Simulation summary

Ni on the Si site at the (101) twin boundary in MnP-type NiSi (substituting on the most compressed Si site, one antisite atom per 1.01 nm²) was studied in r2SCAN (remark: not checked against measurements), where its impurity segregation energy with respect to a substitutional lattice site in bulk NiSi (negative if bound) equals 0.59 eV.